In₃Ga₂P₄As [R3m], (112̄0) slab, 8.2 Å slab; PBE; ⟨dNN⟩ 2.451 angstrom; film thickness t from the outermost nuclear positions 6.865 angstrom; minimum interatomic distance 2.345 angstrom
TaNb₃AsP₃ [Cm], (010) slab, 8.4 Å slab; PBE; ⟨dNN⟩ 2.481 angstrom; film thickness t from the outermost nuclear positions 7.037 angstrom; minimum interatomic distance 2.381 angstrom
CoCuAl [F4̄3m], (110) slab, 7.7 Å slab; PBEsol; ⟨dNN⟩ 2.354 angstrom; film thickness t from the outermost nuclear positions 5.697 angstrom; minimum interatomic distance 2.303 angstrom
vanadium(II) fluoride [P4₂/mnm], (001) slab, 4.9 Å slab; PBE; ⟨dNN⟩ 2.028 angstrom; film thickness t from the outermost nuclear positions 3.052 angstrom; minimum interatomic distance 2.017 angstrom
PtCu₂ [C2/m], (100) slab, 15.8 Å slab; PBE; ⟨dNN⟩ 2.581 angstrom; film thickness t from the outermost nuclear positions 14.39 angstrom; minimum interatomic distance 2.543 angstrom
nickel(II) bromide [R3̄m], sheet, 4L; PBE+D3(BJ); ⟨dNN⟩ 2.529 angstrom; distance between the outermost atomic planes 20.98 angstrom; mean interlayer distance 6.050 angstrom
molybdenum monoarsenide [P6₃/mmc], (112̄0) slab, 5.0 Å slab; PBEsol; ⟨dNN⟩ 2.449 angstrom; film thickness t from the outermost nuclear positions 3.962 angstrom; minimum interatomic distance 2.342 angstrom
aluminum oxide [R3̄], (112̄0) slab, 9.6 Å slab; PBEsol; ⟨dNN⟩ 1.816 angstrom; film thickness t from the outermost nuclear positions 9.096 angstrom; minimum interatomic distance 1.711 angstrom
MgZn₂Te₃ [Imm2], (100) slab, 4.4 Å slab; r²SCAN; ⟨dNN⟩ 2.597 angstrom; film thickness t from the outermost nuclear positions 2.634 angstrom; minimum interatomic distance 2.563 angstrom
Ga₂TeSe [R3̄m], (112̄0) slab, 5.9 Å slab; PBEsol; ⟨dNN⟩ 2.709 angstrom; film thickness t from the outermost nuclear positions 4.063 angstrom; minimum interatomic distance 2.654 angstrom
CoPd [C2/m], (100) slab, 8.7 Å slab; PBE; ⟨dNN⟩ 2.496 angstrom; film thickness t from the outermost nuclear positions 6.653 angstrom; minimum interatomic distance 2.400 angstrom
BeCd₄Se₂Te₃ [Cm], (010) slab, 4.3 Å slab; r²SCAN; ⟨dNN⟩ 2.500 angstrom; film thickness t from the outermost nuclear positions 3.333 angstrom; minimum interatomic distance 2.154 angstrom